At the EAM (force field) level, CoPdNi5 (space group R3m) (remark: without LO-TO splitting) shows a highest Γ-point phonon frequency of 308 1/cm.